{"compound": "tetragonal Zr3In4", "space_group": "P4/mbm", "method": "WC", "electronic DOS in a window of about ±0.4 eV centered on the Fermi energy [states/eV per atom]": 0.723}
{"compound": "orthorhombic Ca3PClIBr", "space_group": "Pmmm", "method": "r²SCAN-L", "remark": "doubtful: the cell and its end members may not have kept one structure", "alloy formation enthalpy from the P4/mmm parent compounds Ca3PClBr2 and Ca3PClI2 [meV per atom]": 3.950}